DFT results

According to hybrid DFT (HSE06), Sr4SeS3 (space group Cmmm, orthorhombic) has a theoretical band gap of 3.31 eV. At the DD-r2SCANH level, Ga3AlPAs3 (space group R3m, rhombohedral) shows a theoretical band gap of 1.93 eV. According to GW (G0W0@r2SCAN), NaAg2ScCl6 (space group R3) has a theoretical band gap of 5.21 eV. At the PBEsol0 level, Na2MgC2O6 (space group R-3m, rhombohedral) shows a theoretical band gap of 6.20 eV.